Calculated properties

ordered Cs₀.₅K₀.₅GeH₃ (Pm), using the RbKGe₂H₆ cell parameters | DFT-HSE06 | mean nearest-neighbour (NN) spacing: 1.875 Å | mean distance d_avg of the 9 nearest atoms from the Cs site: 3.042 Å
Ga₂Al₂BP₅ (R3m), using the Ga₂Al₂BAs₅ cell parameters | DFT-r2SCAN | mean nearest-neighbour (NN) spacing: 2.323 Å | average first-shell bond length around the P site: 2.389 Å
MgC₁₂, two-dimensional crystal | DFT-r2SCAN | mean nearest-neighbour (NN) spacing: 1.504 Å | height difference Δz between the highest and lowest atoms: 3.723 Å | lattice parameter a: 4.312 Å
DyAgCu₄ (F4̄3m), using the UAgCu₄ cell parameters | DFT-PBEsol | mean nearest-neighbour (NN) spacing: 2.618 Å | mean distance d_avg of the 16 nearest atoms from the Dy site: 2.950 Å
Pt₅TiGe₃ (Amm2), using the Pt₅NiGe₃ cell parameters | DFT-r2SCAN | mean nearest-neighbour (NN) spacing: 2.505 Å | mean distance d_avg of the 12 nearest atoms from the Ti site: 2.704 Å
V₄MoSi₃C₈ (P3m1), using the Ta₄MoSi₃C₈ cell parameters | DFT-PBEsol | mean nearest-neighbour (NN) spacing: 1.982 Å | mean distance d_avg of the 4 nearest atoms from the V site: 2.013 Å
ZrTaMo₄ (Cmmm), strained +2.4% in shear between [010] and [001] | DFT-r2SCAN | mean nearest-neighbour (NN) spacing: 2.723 Å | smallest first-neighbour distance of tantalum: 2.819 Å | longest Ta–neighbour distance in the first coordination sphere: 3.209 Å
Mn5Pt (Cmmm), +1.12% shear strain between [001] and [100] | DFT-PBEsol | mean nearest-neighbour (NN) spacing: 2.482 Å | smallest first-neighbour distance of platinum: 2.538 Å | longest Pt–neighbour distance in the first coordination sphere: 2.591 Å
CuO (Cmce), on the lattice of SnO | rev-vdW-DF2 | mean nearest-neighbour (NN) spacing: 1.935 Å | mean distance d_avg of the 4 nearest atoms from the Cu site: 2.170 Å
YSi2 (P6/mmm), +2% uniaxial strain along [0001], other dimensions held | DFT-r2SCAN | mean nearest-neighbour (NN) spacing: 2.607 Å | smallest first-neighbour distance of yttrium: 3.110 Å | longest Y–neighbour distance in the first coordination sphere: 3.110 Å
epsilon-Fe2N-type W₂C, ε_biax = +2% in the (112̄0) plane, all other strains zero | DFT-r2SCAN | mean nearest-neighbour (NN) spacing: 2.126 Å | smallest first-neighbour distance of carbon: 2.114 Å | longest C–neighbour distance in the first coordination sphere: 2.154 Å
Ir₂PtAl₃ (P4/mmm), using the Co₂PtAl₃ cell parameters | DFT-r2SCAN | mean nearest-neighbour (NN) spacing: 2.513 Å | mean distance d_avg of the 8 nearest atoms from the Ir site: 2.502 Å
ordered Cs₂CaCl₂I₀.₅Br₁.₅ (Amm2), [010] axis strained by +1%, remaining dimensions unchanged | DFT-HSE06 | mean nearest-neighbour (NN) spacing: 3.086 Å | smallest first-neighbour distance of chlorine: 2.739 Å | longest Cl–neighbour distance in the first coordination sphere: 2.748 Å
AuNiSn₂ (P3m1), using the AuNiIn₂ cell parameters | DFT-PBEsol | mean nearest-neighbour (NN) spacing: 2.619 Å | average first-shell bond length around the Sn site: 3.027 Å
KRhF₆ (R3̄), ε_biax = +2% in the (101̄0) plane, all other strains zero | DFT-r2SCAN | mean nearest-neighbour (NN) spacing: 1.991 Å | smallest first-neighbour distance of potassium: 2.814 Å | longest K–neighbour distance in the first coordination sphere: 3.006 Å
Lu₃CAs (Cmcm), using the Sc₃CAs cell parameters | DFT-r2SCAN | mean nearest-neighbour (NN) spacing: 2.403 Å | mean distance d_avg of the 2 nearest atoms from the Lu site: 2.330 Å
InGa₅AsBi₅ (P3m1), using the InGa₅AsSb₅ cell parameters | DFT-r2SCAN | mean nearest-neighbour (NN) spacing: 2.617 Å | mean distance d_avg of the 4 nearest atoms from the Bi site: 2.671 Å
Zr3Se5Te (R3), -4.5% biaxial strain in the (0001) plane, other dimensions held | r2SCAN+D3(BJ) | mean nearest-neighbour (NN) spacing: 2.675 Å | smallest first-neighbour distance of tellurium: 2.861 Å | longest Te–neighbour distance in the first coordination sphere: 2.861 Å
Ti₆Cd₂P (P6̄2m), using the Ti₆Ga₂P cell parameters | DFT-r2SCAN | mean nearest-neighbour (NN) spacing: 2.540 Å | mean distance d_avg of the 9 nearest atoms from the Cd site: 2.739 Å
FeI₃ (R3̄), using the RuI₃ cell parameters | r2SCAN+rVV10 | mean nearest-neighbour (NN) spacing: 2.743 Å | mean distance d_avg of the 6 nearest atoms from the Fe site: 2.744 Å
ordered In₀.₇₅Ga₀.₂₅As₀.₇₅Sb₀.₂₅ (Amm2), using the In₃GaP₃Sb cell parameters | DFT-r2SCAN | mean nearest-neighbour (NN) spacing: 2.513 Å | mean distance d_avg of the 4 nearest atoms from the As site: 2.557 Å
Ta₄TiCrFe₂ (P4/mmm), using the Ta₄TiNbFe₂ cell parameters | DFT-PBEsol | mean nearest-neighbour (NN) spacing: 2.692 Å | mean distance d_avg of the 14 nearest atoms from the Cr site: 2.854 Å
H₂MnO₂ (C2/m), ε_biax = -3% in the (001) plane, all other strains zero | rev-vdW-DF2 | mean nearest-neighbour (NN) spacing: 1.216 Å | smallest first-neighbour distance of hydrogen: 0.980 Å | longest H–neighbour distance in the first coordination sphere: 0.980 Å
LaZrC₂ (R3̄m), using the LaZrN₂ cell parameters | DFT-r2SCAN | mean nearest-neighbour (NN) spacing: 2.381 Å | mean distance d_avg of the 3 nearest atoms from the C site: 2.307 Å